Computed values

Formula, Case, Functional, Remark, Minimum harmonic wavenumber among the band's modes [cm^-1], ν̃_harm of the band's highest-wavenumber component [cm^-1]
α-quartz SiO2(0001) with 9.7 geminal silanols per nm², "band of the symmetric C-H stretch of CH3 bonded to Si (3 modes per cell) at the reacting site after the step O-H* + SiMe3(NMe2) → O-SiMe3* + HNMe2, 1.4 nm² cell", r2SCAN+rVV10, such values missed their lab check in r2SCAN+rVV10; the product may have lower forms, 3010, 3018